Simulation summary

- bare rutile GeO2(110), reaction Ge* + 4 Hacac(g) → Ge vacancy holding 4 H + Ge(acac)4(g) at a top Ge atom (originally bonded to 5 O), 1.43 nm² cell: HSE06-D3(BJ)//r²SCAN+rVV10 (remark: r2SCAN+rVV10 missed its lab check on which materials etch; sensitive to the slab's thickness) total reaction energy per atom removed -0.68 eV
- solid CuO (P21/c), etch reaction CuO(s) + 2 HCl(g) + TMEDA(g) → CuCl2(TMEDA)(g) + H2O(g) (TMEDA = tetramethylethylenediamine): HSE06-D3(BJ)//r²SCAN+rVV10 (remark: only r2SCAN+rVV10 has a lab check's verdict; r2SCAN+rVV10 distorts this crystal's cell) total reaction energy per atom removed -1.39 eV